Computed values

At the r²SCAN level, the Sb_Ti defect in Ba₂ZrTiO₆ (Fm3̄m) (1 of 4 replaced) shows a substitution energy of 6.45 eV.

According to r²SCAN, the S_O defect in SrCu₂O₂ (I4₁/amd) (1 of 20 replaced) has a substitution energy of 1.67 eV.

At the LDA level, Bi substituting for Sn (next to 6 S) in ZrSnS2Te2 (P3m1) (1 in 8) (remark: doubtful: it includes the strain energy of another functional's geometry) shows a substitution energy of 0.53 eV.

According to HSE06, the Ba_La defect (7-fold site) in X1-lanthanum oxyorthosilicate (1 of 8 replaced) has a substitution energy of 4.73 eV.

According to PET-OMat-S (machine-learned potential), the Ag_Si defect in A15 trichromium silicide (1 of 8 replaced) has a substitution energy of 4.02 eV.

At the LDA level, the Ge_B defect (site 1 of 6) in B₈N₃P₄As (Pmm2) (1 of 32 replaced) (remark: doubtful: it includes the strain energy of another functional's geometry) shows a substitution energy of 2.83 eV.

According to HSE06, the Ga_Si defect in CuInSiO₄ (Imma) (1 of 6 replaced) has a substitution energy of 2.93 eV.

At the PBEsol+D3(BJ) level, Al substituting for Ga (site 1 of 3) in In3Ga3As2Sb4 (Pmm2) (1 in 6) (remark: doubtful: it includes the strain energy of another functional's geometry) shows a substitution energy of 0.05 eV.

At the PBEsol level, the Ca_Mg defect in MgTa₃B₈ (P6/mmm) (1 of 4 replaced) shows a substitution energy of -0.69 eV.

At the SG4 level, the Sb_In defect in PdIn (Pm3̄m) (1 of 16 replaced) (remark: doubtful) shows a substitution energy of 0.55 eV.

At the r²SCAN+rVV10 level, the Se_As defect in In₂GaP₂As (P3̄m1) (1 of 4 replaced) shows a substitution energy of -1.20 eV.

According to PET-OMat-S (machine-learned potential), the Fe_Mn defect in MgMnPt₂ (P4/mmm) (1 of 8 replaced) (remark: not the ground state) has a substitution energy of 0.61 eV.

At the PBEsol level, the As_O defect (4-fold site) in calcium orthostannate (Pbam) (1 of 16 replaced) shows a substitution energy of 6.41 eV.

According to r²SCAN, Mo substituting for Nb in Nb2GaC MAX phase (P63/mmc) (1 in 16) has a substitution energy of 0.93 eV.

According to HSE06, the Ir_Pb defect in β-lead(II) oxide (Pbcm) (1 of 16 replaced) (remark: doubtful: it includes the strain energy of another functional's geometry) has a substitution energy of 2.99 eV.

According to vdW-DF, the Te_S defect (site 1 of 7) in Hf₃ZrS₇Se (P3m1) (1 of 28 replaced) (remark: doubtful: it includes the strain energy of another functional's geometry) has a substitution energy of 1.46 eV.

According to r²SCAN, the Pb_Ge defect (site 1 of 5) in Ti₄GaGe₇ (C2) (1 of 28 replaced) has a substitution energy of 1.50 eV.

At the MACE-MPA-0 (machine-learned potential) level, P substituting for O in delafossite AgAlO2 (R-3m) (1 in 26) shows a substitution energy of 5.93 eV.

According to PET-OMAD-S (machine-learned potential), the Ga_Al defect (12-fold site) in ZrCu₄Al₈ (C2/m) (1 of 16 replaced) has a substitution energy of 0.14 eV.

According to r²SCAN, Al substituting for Ga in LaY2Ga6 (P-31m) (1 in 18) has a substitution energy of 0.38 eV.

At the MS-B86bl level, the Pb_Al defect in strontium aluminum niobate (Fm3̄m) (1 of 4 replaced) (remark: doubtful: it includes the strain energy of another functional's geometry) shows a substitution energy of 8.72 eV.

At the r²SCAN level, Cr substituting for Au in β-Ti3Au (Pm-3n) (1 in 8) shows a substitution energy of 2.57 eV.

According to r²SCAN+rVV10, the Pb_P defect (next to 3 P) in P₂Se (P2₁/m) (1 of 16 replaced) has a substitution energy of 0.64 eV.

According to TM, Au substituting for Ni (12-fold site) in LaNi6Cu6 (C2/m) (1 in 12) (remark: doubtful: it includes the strain energy of another functional's geometry) has a substitution energy of -0.14 eV.